According to rev-vdW-DF2, TlF-I in P4/nmm (remark: doubtful) has a reciprocal of the direction-averaged inverse hole effective mass of 0.946 m0.